compound & case & theory & displacement of F from the lattice site [Å] \\
\hline
ZB gallium(III) arsenide & F$_{As}$ center, charge-neutral defect, F relaxed from the lattice site to an interstitial-like position next to a vacancy & r2SCAN & 1.17 \\
zinc-blende gallium(III) phosphide & F$_{P}$ center, charge-neutral defect, F relaxed from the lattice site to an interstitial-like position next to a vacancy & r2SCAN & 1.12 \\